amorphous InGaZnO4, O atom (bonded to 1 In, 1 Ga and 2 Zn; 2.80 Å from the defect) at an O vacancy holding one H (charge -1; as H on metal; the missing O was bonded to 2 In and 1 Zn; nearest metals In at 2.0 Å, In at 2.1 Å, Zn at 2.4 Å, Ga at 2.8 Å and Ga at 2.9 Å)
functional: LAK on r²SCAN geometries
remark: such values missed their lab check; a learned potential made the glass; metals trap two of the electrons, and in HSE06 such forms are almost never as stable as charge +1
quadrupole coupling C_Q of ¹⁷O: 2.53 MHz